Computed values

## Si: the Si(001) surface with 2 B, 1 Si and 3 H added, structure b9bfcc
PBEsol results
E − E_start: -0.71 eV